Calculations on osmium diffusion via vacancies in IrAl (Pm-3m) (Os substituting for Al together with an Al vacancy as the initial state, whose lowest-energy solute-vacancy complex places Os on an Ir site) with DFT (r2SCAN) yield a q_Bader(Os) at the transition state of -2.31 e, a transition-state osmium magnetic moment of 0 μB, a relaxation volume at the saddle point of 4.3 Å³, a nearest osmium-aluminum distance at the transition state of 2.31 Å and a nearest osmium-iridium distance at the transition state of 2.56 Å.